Relaxed structures from a DFT study of interstitial O near the interface of SiO2 on the polar faces of Al0.25Ga0.75N

They can include metastable forms and reference structures, such as a clean host or a free molecule. Learned potentials proposed many of the starting structures, and made any amorphous part.

A periodic cell (Al20Ga59H6N75O74Si33), relaxed in r2SCAN:
267
Lattice="11.4786 0 0 -0.4415 11.4701 0 0.8757 -0.6175 24.9292" pbc="T T T"
N 2.259 8.833 0.381
N 8.509 7.151 0.458
N 4.632 11.096 0.511
N 9.402 4.143 0.675
N 6.252 4.861 0.706
N 3.28 5.701 0.68
N 0.164 6.436 0.691
N 5.422 7.921 0.669
N 1.878 0.402 0.848
N 1.031 3.384 0.845
N 10.745 9.556 0.839
N 7.789 10.336 0.8
N 10.373 1.121 0.922
N 7.228 1.887 0.857
N 4.129 2.695 0.939
Ga 4.046 9.343 1.067
Ga 8.031 5.391 1.242
Ga 1.923 7.026 1.248
Ga 10.3 7.701 1.227
Ga 7.265 8.517 1.223
Ga 6.786 0.07 1.337
Ga 3.743 0.846 1.294
Ga 11.153 4.691 1.333
Al 5.013 6.12 1.3
Al 1.041 10.059 1.28
Ga 9.013 2.38 1.403
Ga 2.781 3.968 1.423
Al 9.479 10.849 1.436
Al 0.593 1.645 1.454
Ga 5.91 3.151 1.489
N 4.026 9.293 3.008
N 8.034 5.44 3.235
N 5.01 6.189 3.195
N 1.984 7.014 3.244
N 10.277 7.712 3.208
N 7.185 8.474 3.171
N 1.085 9.981 3.196
N 6.764 0.067 3.291
N 3.721 0.858 3.272
N 0.623 1.639 3.318
N 8.971 2.396 3.347
N 11.17 4.686 3.281
N 9.43 10.785 3.309
N 5.911 3.197 3.402
N 2.81 4.002 3.358
Al 5.379 8.022 3.418
Ga 1.948 0.324 3.878
Ga 10.32 1.114 3.93
Ga 4.12 2.65 3.943
Ga 1.032 3.432 3.945
Ga 9.392 4.202 3.925
Al 6.318 4.971 3.911
Al 3.28 5.756 3.903
Ga 0.174 6.478 3.873
Ga 8.511 7.215 3.882
Al 2.394 8.77 3.862
Ga 10.775 9.496 3.866
Ga 7.644 10.247 3.913
Ga 4.555 10.998 3.901
Ga 7.205 1.856 3.964
O 4.986 8.424 5.06
N 1.935 0.339 5.826
N 6.336 4.938 5.816
N 3.258 5.757 5.815
N 8.555 7.23 5.845
N 2.385 8.749 5.818
N 10.769 9.509 5.817
N 10.319 1.106 5.866
N 7.198 1.811 5.902
N 4.115 2.649 5.887
N 0.997 3.44 5.878
N 9.446 4.206 5.875
N 0.208 6.441 5.85
N 7.618 10.281 5.878
N 4.585 11.018 5.89
N 5.513 7.924 6.33
Al 1.945 6.989 6.43
Al 6.756 0.065 6.494
Ga 3.696 0.842 6.489
Ga 0.617 1.618 6.477
Ga 8.982 2.389 6.462
Ga 5.907 3.153 6.494
Ga 2.779 3.955 6.462
Al 11.189 4.693 6.459
Ga 8.085 5.453 6.528
Ga 10.333 7.731 6.465
Al 4.122 9.268 6.497
Ga 1.05 10.029 6.466
Ga 9.431 10.778 6.456
Ga 5.01 6.108 6.621
Ga 7.309 8.504 6.616
N 11.187 4.667 8.346
N 1.941 6.96 8.336
N 6.76 0.096 8.396
N 3.668 0.895 8.448
N 0.649 1.576 8.422
N 8.979 2.38 8.384
N 2.811 3.92 8.402
N 10.287 7.764 8.419
N 4.148 9.262 8.435
N 1.058 10.096 8.438
N 9.435 10.766 8.397
N 5.872 3.217 8.455
N 8.038 5.441 8.488
N 5.06 6.205 8.593
N 7.176 8.478 8.559
Ga 10.313 1.1 8.986
Ga 7.211 1.898 9.039
Al 4.118 2.678 8.958
Ga 1.033 3.387 9.046
Ga 9.422 4.16 9.031
Ga 0.132 6.46 8.957
Ga 2.366 8.761 8.956
Al 1.956 0.369 9.062
Ga 3.261 5.676 9.084
Ga 10.776 9.536 9.091
Ga 7.665 10.292 9.052
Ga 4.553 11.055 9.062
Al 6.334 4.93 9.184
Ga 8.541 7.224 9.16
Al 5.418 8.012 9.168
N 4.091 2.731 10.797
N 10.305 1.117 10.892
N 9.437 4.098 10.944
N 0.155 6.484 10.882
N 2.351 8.679 10.893
N 1.993 0.39 11.014
N 7.26 1.912 10.992
N 0.995 3.305 10.993
N 7.698 10.298 10.964
N 6.328 4.921 11.137
N 3.194 5.716 11.068
N 8.551 7.234 11.097
N 10.827 9.578 11.095
N 4.536 11.032 11.052
Al 1.869 6.949 11.242
N 5.345 8.078 11.173
Ga 3.803 1.005 11.531
Ga 11.201 4.668 11.532
Ga 6.794 0.117 11.559
Al 0.553 1.538 11.576
Al 9.026 2.365 11.575
Ga 5.825 3.076 11.604
Ga 1.177 10.055 11.602
Ga 9.44 10.833 11.565
Ga 2.746 3.881 11.682
Ga 8.17 5.397 11.697
Ga 7.222 8.538 11.713
Al 3.944 9.338 11.674
Ga 4.979 6.213 11.822
Ga 10.345 7.74 11.773
O 5.075 1.969 13.048
O 2.672 9.775 13.123
O 11.719 0.949 13.196
H 2.781 3.739 13.198
O 6.957 -0.052 13.33
O 9.318 2.128 13.268
O 11.404 5.131 13.274
H 10.591 7.861 13.282
O 8.708 5.231 13.407
O 7.529 8.914 13.484
O 4.99 6.029 13.649
O 9.098 11.032 13.771
Si 10.304 1.078 13.981
Si 7.51 10.408 14.07
Si 10.102 5.228 14.207
O 3.264 7.701 14.607
Si 5.214 2.27 14.657
Si 3.009 9.288 14.685
O 6.394 3.41 14.771
O 4.409 10.037 14.911
Si 4.131 6.364 14.97
O 3.742 2.722 15.152
O 10.173 4.001 15.249
O 10.109 6.551 15.182
O 2.987 5.236 15.255
O 10.635 1.454 15.517
O 5.614 1.017 15.583
O 6.926 10.472 15.591
O 1.165 3.226 15.705
Si 2.696 3.749 15.83
O 1.896 9.562 15.824
O 7.754 5.599 15.892
Si 5.377 10.914 15.867
Si 11.078 2.947 16.035
Si 7.126 4.083 16.064
O 5.028 6.604 16.341
Si 8.953 6.674 16.287
O 8.642 8.272 16.517
O 10.921 9.668 16.635
O 8.138 3.02 16.747
O 5.919 4.285 17.135
Si 0.966 9.404 17.158
Si 9.476 9.402 17.345
O 2.997 3.778 17.396
O 4.866 10.562 17.351
O 10.626 3.058 17.6
O 8.621 10.756 17.629
Si 5.581 5.779 17.663
O 9.466 6.183 17.745
O 1.069 7.939 17.891
Si 9.065 2.973 18.087
O 1.428 10.543 18.236
O 6.913 6.293 18.485
Si 3.129 4.616 18.748
O 4.386 5.645 18.733
O 9.885 8.918 18.843
Si 5.362 -0.453 18.902
O 8.87 1.595 18.888
O 1.819 5.544 18.946
Si 8.421 5.789 18.921
Si 8.468 0.043 18.958
O 4.478 0.898 19.107
O 8.571 4.176 19.072
O 6.892 -0.066 19.152
Si 1.375 7.069 19.251
Si 1.677 -0.363 19.76
O 3.38 3.446 19.82
O 4.444 9.731 19.787
O 2.091 1.187 19.962
O 2.596 7.817 19.996
Si 3.575 1.864 20.071
O 11.568 6.888 20.24
Si 9.952 9.847 20.182
O 11.18 10.886 20.181
O 8.89 6.515 20.281
O 8.646 10.777 20.266
Si 3.259 9.109 20.706
O 2.138 10.271 20.805
Si 10.188 7.129 21.036
O 10.052 8.72 21.317
O 4.336 1.9 21.491
O 5.782 -0.259 22.039
O 3.622 8.651 22.23
O 10.118 6.444 22.535
Si 5.245 1.15 22.57
O 5.348 4.148 23.219
O 1.5 7.319 23.202
O 6.152 8.638 23.157
O 6.459 1.907 23.345
O 11.486 4.261 23.276
O 2.749 4.72 23.288
O 10.195 1.901 23.373
O 8.788 4.093 23.353
O 7.413 6.247 23.367
O 8.241 -0.57 23.489
O 1.552 0.904 23.495
O 4.707 6.583 23.503
Si 2.642 8.39 23.515
Ga 6.051 10.393 23.473
Si 8.974 6.722 23.648
O 8.754 8.314 23.561
O 1.965 9.879 23.628
O 10.369 10.339 23.585
O 4.13 0.643 23.711
Ga 7.028 3.683 23.696
Ga 1.183 5.572 23.658
Si 10.212 3.447 23.784
Si 4.202 5.06 23.807
Si 6.163 7.225 23.81
Ga 11.289 0.586 23.869
Si 2.712 -0.053 24.016
Si 8.891 9.855 23.957
H 1.933 2.749 24.749
H 11.564 9.036 24.747
H 8.07 1.244 24.761
H 5.089 2.123 24.854

A periodic cell (Al20Ga59H6N75O74Si33), relaxed in r2SCAN:
267
Lattice="11.4786 0 0 -0.4415 11.4701 0 0.8757 -0.6175 24.9292" pbc="T T T"
N 2.287 8.83 0.424
N 8.481 7.162 0.481
N 4.614 11.043 0.576
N 9.388 4.142 0.674
N 6.229 4.88 0.741
N 3.281 5.699 0.708
N 0.136 6.431 0.676
N 5.411 7.917 0.676
N 1.867 0.399 0.846
N 1.003 3.371 0.81
N 10.742 9.549 0.83
N 7.772 10.312 0.83
N 10.355 1.116 0.912
N 7.21 1.891 0.863
N 4.134 2.669 0.927
Ga 8.02 5.394 1.249
Ga 1.893 7.027 1.225
Ga 10.279 7.699 1.224
Ga 4.083 9.282 1.208
Ga 6.78 0.071 1.343
Ga 3.733 0.826 1.296
Ga 11.141 4.688 1.324
Ga 7.211 8.503 1.296
Al 1.039 10.052 1.269
Al 0.576 1.634 1.437
Ga 9.001 2.377 1.396
Ga 2.764 3.931 1.362
Al 5.009 6.162 1.363
Al 9.474 10.839 1.424
Ga 5.899 3.159 1.5
N 8.023 5.445 3.241
N 1.945 7.018 3.196
N 10.265 7.714 3.203
N 7.159 8.479 3.243
N 4.103 9.21 3.218
N 1.093 9.973 3.186
N 6.766 0.082 3.296
N 3.719 0.835 3.271
N 0.61 1.618 3.298
N 8.964 2.396 3.341
N 2.777 3.947 3.29
N 11.16 4.685 3.271
N 4.988 6.212 3.279
N 9.438 10.784 3.296
N 5.898 3.206 3.414
Al 3.213 5.716 3.762
Ga 1.94 0.315 3.866
Ga 10.312 1.11 3.92
Ga 4.107 2.639 3.923
Ga 1.005 3.408 3.92
Ga 9.385 4.201 3.914
Al 6.308 4.976 3.924
Ga 0.154 6.478 3.877
Ga 8.511 7.219 3.891
Al 5.431 7.985 3.867
Al 2.372 8.745 3.866
Ga 10.776 9.493 3.857
Ga 7.659 10.272 3.905
Ga 4.567 11.007 3.915
Ga 7.2 1.868 3.967
N 2.849 5.51 5.583
N 1.936 0.326 5.814
N 6.367 4.97 5.825
N 5.509 8.086 5.773
N 2.397 8.72 5.793
N 10.772 9.514 5.808
N 10.301 1.1 5.854
N 7.182 1.845 5.905
N 4.122 2.611 5.867
N 0.924 3.372 5.851
N 9.452 4.197 5.862
N 0.132 6.463 5.856
N 8.521 7.251 5.852
N 7.645 10.348 5.864
N 4.602 10.986 5.884
Ga 2.704 3.8 6.434
Al 11.186 4.688 6.447
Ga 1.06 10.018 6.446
Al 6.763 0.092 6.485
Ga 3.704 0.808 6.474
Ga 0.589 1.579 6.471
Ga 8.978 2.389 6.458
Ga 5.89 3.189 6.5
Ga 8.146 5.45 6.527
Al 1.878 6.983 6.452
Ga 10.293 7.751 6.47
Ga 7.241 8.576 6.505
Al 4.149 9.223 6.452
Ga 9.443 10.787 6.453
O 3.599 6.271 6.596
Ga 5.42 6.383 6.679
N 11.196 4.667 8.336
N 6.769 0.111 8.384
N 3.683 0.889 8.431
N 0.661 1.583 8.416
N 8.987 2.385 8.38
N 2.828 3.922 8.355
N 1.866 6.982 8.38
N 10.269 7.786 8.42
N 4.192 9.22 8.373
N 1.074 10.104 8.416
N 9.457 10.779 8.392
N 5.882 3.242 8.453
N 8.072 5.444 8.483
N 7.161 8.512 8.475
N 5.196 6.287 8.626
Al 4.132 2.684 8.941
Ga 3.322 5.718 8.932
Ga 2.384 8.773 8.924
Al 1.966 0.374 9.049
Ga 10.324 1.111 8.986
Ga 7.218 1.911 9.033
Ga 1.049 3.402 9.037
Ga 9.442 4.159 9.035
Ga 0.087 6.465 8.97
Ga 7.682 10.305 9.022
Ga 4.569 11.043 9.03
Ga 8.522 7.252 9.127
Ga 10.791 9.544 9.086
Al 6.377 4.941 9.203
Al 5.463 8.053 9.221
N 4.105 2.732 10.777
N 10.318 1.127 10.891
N 9.453 4.105 10.946
N 0.154 6.489 10.893
N 2.38 8.702 10.861
N 7.712 10.299 10.939
N 2.002 0.394 11.001
N 7.271 1.917 10.984
N 1.015 3.317 10.982
N 3.237 5.73 10.961
N 4.545 11.031 11.023
N 6.346 4.921 11.145
Al 1.898 6.952 11.11
N 8.546 7.247 11.069
N 10.843 9.582 11.089
N 5.363 8.106 11.192
Ga 6.806 0.117 11.534
Ga 3.813 1.009 11.505
Ga 11.22 4.674 11.543
Al 0.57 1.55 11.569
Al 9.036 2.372 11.571
Ga 5.835 3.079 11.602
Ga 2.776 3.919 11.633
Ga 1.194 10.055 11.587
Ga 9.453 10.839 11.554
Ga 8.185 5.409 11.692
Ga 7.24 8.549 11.721
Al 3.952 9.349 11.683
Ga 4.982 6.22 11.796
Ga 10.347 7.744 11.767
O 5.081 1.975 13.039
O 2.681 9.767 13.12
O 11.732 0.972 13.191
H 2.834 3.838 13.155
O 6.96 -0.059 13.306
O 9.323 2.14 13.265
O 11.413 5.116 13.288
H 10.536 7.867 13.281
O 8.719 5.259 13.403
O 7.555 8.923 13.485
O 4.978 6.043 13.627
O 9.108 11.047 13.753
Si 10.315 1.092 13.973
Si 7.522 10.421 14.059
Si 10.109 5.233 14.212
Si 5.212 2.279 14.649
O 3.274 7.709 14.632
Si 3.013 9.292 14.691
O 6.393 3.418 14.771
O 4.409 10.052 14.91
Si 4.138 6.367 14.964
O 3.736 2.728 15.138
O 10.121 6.551 15.194
O 10.161 4.002 15.253
O 2.995 5.241 15.255
O 10.641 1.458 15.511
O 5.616 1.027 15.575
O 6.935 10.492 15.579
O 1.162 3.239 15.701
Si 2.696 3.754 15.826
O 1.898 9.568 15.829
O 7.767 5.59 15.9
Si 5.385 10.926 15.861
Si 11.077 2.952 16.034
Si 7.132 4.076 16.069
O 5.049 6.593 16.329
Si 8.962 6.669 16.297
O 8.646 8.266 16.527
O 10.924 9.666 16.647
O 8.137 3.006 16.749
O 5.928 4.278 17.143
Si 0.97 9.402 17.167
O 4.889 10.569 17.349
O 2.996 3.778 17.394
Si 9.479 9.396 17.357
O 10.628 3.055 17.599
O 8.618 10.747 17.64
Si 5.59 5.776 17.66
O 9.474 6.181 17.757
O 1.071 7.938 17.905
Si 9.068 2.966 18.09
O 1.434 10.54 18.247
O 6.919 6.29 18.489
Si 3.135 4.616 18.746
O 4.387 5.649 18.724
Si 5.37 -0.452 18.902
O 8.879 1.589 18.893
Si 8.425 5.784 18.929
O 9.89 8.914 18.854
Si 8.472 0.038 18.971
O 1.825 5.543 18.958
O 4.481 0.897 19.102
O 8.572 4.17 19.073
O 6.897 -0.066 19.172
Si 1.376 7.066 19.267
Si 1.684 -0.363 19.77
O 3.394 3.444 19.817
O 4.446 9.73 19.782
O 2.097 1.188 19.964
O 2.594 7.819 20.013
Si 3.583 1.862 20.07
Si 9.959 9.841 20.194
O 11.189 10.879 20.195
O 8.894 6.503 20.294
O 11.57 6.877 20.261
O 8.654 10.774 20.278
Si 3.267 9.112 20.713
O 2.15 10.278 20.818
Si 10.187 7.121 21.056
O 10.058 8.714 21.328
O 4.346 1.89 21.49
O 5.788 -0.271 22.068
O 3.645 8.659 22.234
Si 5.246 1.143 22.578
O 10.107 6.447 22.562
O 6.149 8.622 23.144
O 5.341 4.164 23.223
O 1.552 7.299 23.217
O 11.474 4.251 23.264
O 2.745 4.693 23.328
O 6.442 1.918 23.362
O 10.182 1.898 23.37
O 8.771 4.09 23.369
O 7.395 6.238 23.387
O 1.538 0.867 23.477
O 4.678 6.592 23.523
Si 2.689 8.373 23.532
Ga 6.012 10.358 23.512
O 8.197 -0.574 23.556
O 8.729 8.314 23.559
O 1.983 9.851 23.65
O 10.33 10.334 23.6
O 4.122 0.633 23.713
Ga 7.012 3.701 23.718
Ga 1.174 5.559 23.653
Si 8.952 6.729 23.67
Si 10.198 3.444 23.783
Si 4.197 5.061 23.832
Si 6.146 7.222 23.825
Ga 11.271 0.577 23.861
Si 2.706 -0.069 24.013
Si 8.858 9.844 23.986
H 1.884 2.736 24.714
H 11.563 9.023 24.738
H 8.045 1.248 24.766
H 5.135 2.08 24.845

A periodic cell (Al20Ga59H6N75O74Si33), relaxed in r2SCAN:
267
Lattice="11.4786 0 0 -0.4415 11.4701 0 0.8757 -0.6175 24.9292" pbc="T T T"
N 8.523 7.137 0.424
N 2.272 8.825 0.404
N 4.634 11.07 0.538
N 9.397 4.14 0.677
N 6.251 4.855 0.703
N 3.272 5.689 0.671
N 0.162 6.428 0.692
N 5.423 7.911 0.658
N 1.027 3.378 0.846
N 10.744 9.553 0.835
N 7.799 10.362 0.763
N 1.88 0.398 0.858
N 10.375 1.119 0.917
N 7.224 1.883 0.861
N 4.133 2.683 0.948
Ga 7.293 8.53 1.145
Ga 4.062 9.314 1.111
Ga 8.028 5.396 1.24
Ga 10.297 7.695 1.226
Ga 6.795 0.063 1.343
Ga 3.747 0.834 1.303
Ga 11.148 4.685 1.336
Al 5.005 6.11 1.288
Ga 1.919 7.014 1.251
Al 1.041 10.053 1.28
Ga 9.012 2.376 1.402
Ga 2.779 3.957 1.42
Al 9.479 10.849 1.433
Al 0.592 1.64 1.457
Ga 5.913 3.151 1.497
N 7.251 8.494 3.038
N 4.067 9.234 3.102
N 8.023 5.448 3.236
N 4.986 6.176 3.177
N 1.974 7.001 3.245
N 10.277 7.707 3.209
N 1.094 9.972 3.196
N 6.771 0.059 3.298
N 3.73 0.836 3.283
N 0.623 1.631 3.321
N 8.969 2.395 3.349
N 11.162 4.68 3.284
N 9.435 10.785 3.307
N 5.911 3.199 3.412
N 2.803 3.985 3.355
Al 5.452 7.989 3.398
Ga 1.949 0.316 3.878
Ga 10.318 1.11 3.933
Ga 4.121 2.64 3.943
Ga 1.025 3.425 3.946
Ga 9.379 4.206 3.925
Al 6.305 4.985 3.916
Al 3.267 5.74 3.895
Ga 0.162 6.473 3.874
Ga 8.489 7.237 3.875
Al 2.387 8.752 3.863
Ga 10.774 9.491 3.862
Ga 7.647 10.221 3.909
Ga 4.571 10.981 3.912
Ga 7.205 1.853 3.968
O 5.943 8.185 5.029
N 1.937 0.334 5.828
N 6.309 4.975 5.824
N 3.234 5.739 5.808
N 2.404 8.741 5.807
N 10.77 9.508 5.817
N 10.317 1.11 5.869
N 7.185 1.82 5.908
N 4.112 2.642 5.888
N 0.986 3.437 5.88
N 9.431 4.214 5.877
N 0.194 6.445 5.854
N 8.529 7.249 5.856
N 7.632 10.297 5.889
N 4.591 10.983 5.894
N 5.348 7.995 6.345
Al 1.938 6.978 6.428
Al 6.765 0.064 6.498
Ga 3.698 0.837 6.487
Ga 0.613 1.616 6.478
Ga 8.976 2.393 6.463
Ga 5.899 3.173 6.495
Ga 2.769 3.947 6.461
Al 11.178 4.694 6.458
Ga 8.071 5.471 6.528
Ga 10.312 7.733 6.468
Ga 1.045 10.026 6.463
Ga 9.431 10.782 6.461
Ga 4.976 6.144 6.627
Ga 7.258 8.521 6.624
Al 4.06 9.304 6.583
N 11.182 4.666 8.346
N 1.937 6.958 8.336
N 6.759 0.097 8.402
N 3.672 0.888 8.447
N 0.651 1.573 8.424
N 8.976 2.381 8.385
N 2.807 3.918 8.403
N 10.285 7.767 8.424
N 1.063 10.09 8.437
N 9.44 10.77 8.404
N 5.867 3.223 8.456
N 8.031 5.447 8.491
N 4.14 9.254 8.479
N 5.045 6.213 8.604
N 7.176 8.489 8.584
Ga 10.312 1.103 8.989
Ga 7.208 1.902 9.04
Al 4.115 2.677 8.958
Ga 1.028 3.386 9.046
Ga 9.414 4.163 9.029
Ga 0.127 6.46 8.957
Ga 2.351 8.748 8.984
Al 1.958 0.366 9.063
Ga 3.252 5.674 9.094
Ga 10.775 9.537 9.095
Ga 7.67 10.297 9.062
Ga 4.559 11.06 9.083
Al 6.326 4.937 9.183
Ga 8.539 7.23 9.165
Al 5.426 8.009 9.195
N 4.087 2.73 10.797
N 10.304 1.12 10.895
N 9.433 4.1 10.943
N 0.151 6.482 10.882
N 2.344 8.672 10.915
N 1.993 0.389 11.016
N 7.257 1.915 10.995
N 0.991 3.305 10.992
N 7.698 10.304 10.976
N 6.323 4.924 11.139
N 3.187 5.714 11.078
N 8.55 7.236 11.105
N 10.827 9.581 11.099
N 4.536 11.033 11.064
N 5.344 8.079 11.192
Al 1.86 6.942 11.265
Ga 3.802 1.008 11.543
Ga 11.196 4.667 11.53
Ga 6.795 0.122 11.57
Al 0.552 1.539 11.577
Al 9.024 2.367 11.577
Ga 5.822 3.078 11.602
Ga 1.174 10.058 11.615
Ga 9.441 10.837 11.57
Ga 2.741 3.877 11.685
Ga 8.167 5.398 11.697
Ga 7.224 8.541 11.723
Al 3.942 9.339 11.686
Ga 4.975 6.212 11.83
Ga 10.344 7.741 11.776
O 5.068 1.964 13.047
O 2.672 9.79 13.13
O 11.72 0.948 13.197
H 2.773 3.724 13.2
O 6.961 -0.045 13.34
O 9.32 2.13 13.27
O 11.404 5.132 13.271
H 10.605 7.864 13.282
O 8.707 5.223 13.405
O 7.53 8.918 13.494
O 4.987 6.021 13.656
O 9.1 11.034 13.778
Si 10.306 1.08 13.984
Si 7.513 10.413 14.079
Si 10.102 5.228 14.205
O 3.256 7.7 14.592
Si 5.21 2.268 14.656
Si 3.011 9.289 14.685
O 6.392 3.405 14.764
O 4.419 10.024 14.911
Si 4.122 6.365 14.971
O 3.74 2.726 15.152
O 10.175 4.004 15.25
O 10.106 6.555 15.173
O 2.979 5.239 15.26
O 10.636 1.456 15.519
O 5.604 1.014 15.582
O 6.927 10.477 15.6
O 1.164 3.226 15.71
Si 2.695 3.749 15.835
O 1.905 9.565 15.828
O 7.748 5.606 15.881
Si 5.375 10.912 15.869
Si 11.077 2.949 16.039
Si 7.122 4.088 16.055
O 5.017 6.614 16.341
Si 8.949 6.678 16.279
O 8.646 8.277 16.513
O 10.929 9.668 16.631
O 8.134 3.028 16.741
O 5.912 4.292 17.121
Si 0.973 9.403 17.159
Si 9.484 9.405 17.34
O 2.999 3.774 17.4
O 4.857 10.561 17.351
O 10.621 3.061 17.601
O 8.632 10.762 17.623
Si 5.575 5.784 17.656
O 9.462 6.18 17.734
O 1.079 7.935 17.885
Si 9.058 2.977 18.084
O 1.434 10.539 18.241
O 6.909 6.299 18.473
O 4.387 5.644 18.733
Si 3.134 4.613 18.751
O 9.893 8.922 18.838
Si 5.363 -0.458 18.903
O 8.858 1.599 18.881
O 1.824 5.541 18.949
Si 8.415 5.793 18.91
Si 8.47 0.043 18.952
O 6.896 -0.081 19.146
O 4.486 0.897 19.116
O 8.562 4.18 19.069
Si 1.379 7.066 19.247
Si 1.683 -0.363 19.763
O 3.391 3.444 19.824
O 4.445 9.725 19.788
O 2.096 1.187 19.96
O 2.594 7.817 20
Si 3.58 1.861 20.077
O 11.565 6.887 20.225
Si 9.956 9.851 20.178
O 11.185 10.889 20.182
O 8.883 6.526 20.265
O 8.652 10.781 20.26
Si 3.26 9.107 20.71
O 2.142 10.272 20.812
Si 10.185 7.13 21.018
O 10.053 8.72 21.309
O 4.331 1.893 21.503
O 5.77 -0.271 22.049
O 3.627 8.648 22.233
O 10.117 6.437 22.51
Si 5.243 1.142 22.578
O 6.152 8.628 23.147
O 5.348 4.144 23.215
O 1.515 7.313 23.217
O 6.458 1.9 23.349
O 8.785 4.089 23.347
O 11.481 4.262 23.277
O 2.745 4.707 23.277
O 10.198 1.9 23.374
O 7.411 6.246 23.354
O 8.232 -0.574 23.454
O 1.561 0.897 23.497
O 4.697 6.576 23.495
Si 2.659 8.382 23.526
O 10.372 10.349 23.544
Ga 6.046 10.378 23.479
Si 8.977 6.714 23.625
O 8.763 8.312 23.555
O 1.98 9.87 23.645
O 4.137 0.639 23.728
Ga 7.028 3.677 23.695
Ga 1.185 5.565 23.661
Si 10.208 3.446 23.785
Si 4.196 5.05 23.798
Si 6.155 7.215 23.801
Ga 11.295 0.587 23.865
Si 8.896 9.867 23.925
Si 2.718 -0.058 24.027
H 1.927 2.742 24.75
H 11.564 9.029 24.743
H 8.063 1.241 24.764
H 5.099 2.107 24.864
